Simulation summary

| crystal | symmetry | system | theory | remark | result |
|---|---|---|---|---|---|
| (001)-oriented orthorhombic perovskite scandium chromite surface | - | outermost layer O, subsurface 2 O and Sc, from the bulk band edges | HSE06 hybrid DFT | - | ionization energy 6.03 eV |
| Bi4V2O11 | P-1, #2 | native oxygen interstitial | r2SCAN with HSE06 band edges | further charges may be stable | zero phonon line (electron capture at charge +1) 2.31 eV; relaxation energy (electron capture at charge +1) 0.61 eV; mean phonon energy (electron capture at charge +1) 75 meV; classical barrier to nonradiative capture (electron capture at charge +1) 1.17 eV; emission peak if radiative (electron capture at charge +1) 1.70 eV; emission width at 300 K (electron capture at charge +1) 0.53 eV |
| (100)-oriented GeVO4 surface | I41md, #109 | outermost layer O, subsurface GeVO2, from the bulk band edges | r2SCAN+U | - | ionization energy 6.92 eV |
| Ba4Al3Ge5 | P-6m2 | (0001) surface, ending in AlGe over Ba, AlGe and Ba | r2SCAN meta-GGA | - | work function 4.56 eV |
| Sc0.067Al0.933N | P63mc, #186 | disordered solid solution | r2SCAN meta-GGA | - | mixing energy 31.2 meV/atom; interaction parameter 1.003 eV per shared site; density 3.29 g/cm³; volume above Vegard's law 0.3 % |
| Ag2BiSbSe4 | Imma | Bi vacancy | HSE06 hybrid DFT | - | transition level above valence band (0/-1) 0.00 eV; transition level below conduction band (0/-1) 0.66 eV; transition level above valence band (-1/-2) 0.00 eV; transition level below conduction band (-1/-2) 0.66 eV; transition level above valence band (-2/-3) 0.00 eV; transition level below conduction band (-2/-3) 0.66 eV |
| TlIn3F10 | Pmma, #51 | neutral thallium vacancy, Tl-rich | r2SCAN meta-GGA | - | unrelaxed formation energy 4.76 eV; change of net moment 1 μB |
| ordered Mg0.5Cd0.5Te | Pmn21, #31 | interstitial hydrogen, in the growth that favours it most | r2SCAN+rVV10 with HSE06 band edges | - | formation energy with Fermi level in mid gap 2.05 eV |
| (100)-oriented Ba2GaBiP surface | P21/m, #11 | outermost layer P, subsurface Ba | r2SCAN+rVV10 | - | tensile surface stress averaged over directions 0.4 N/m |
| SnGeTe2 | R3m | Te vacancy, site 3a at 0 0 0.78, in the growth that favours it most | r2SCAN+rVV10 with HSE06 band edges | further charges may be stable | formation energy with Fermi level at valence band top (charge +2) 2.04 eV; formation energy with Fermi level at valence band top (charge +1) 1.84 eV; formation energy with Fermi level at valence band top (charge 0) 1.89 eV |
| ZnNiTe | R3m, #160 | - | r2SCAN+rVV10 | - | volume 19.4 Å³/atom |
| MgHg4Te5 | I-4m2 | - | r2SCAN+rVV10 | - | energy of formation -0.33 eV/atom |